Calculated properties

formula  space group  system  functional  defect formation enthalpy ΔH$_{f}$ [eV]
ZrMoAl$_{6}$  P4/mmm  neutral O$_{\mathrm{i}}$ defect, 32-site supercell, all Δμ = 0 relative to the elemental phases  r2SCAN+D3(BJ)  -1.74
NaBaBO3  C2/m  neutral Na vacancy (site 2 of 2), 48-atom cell, from the pure elements  PET-OMat-S (machine-learned potential)  2.63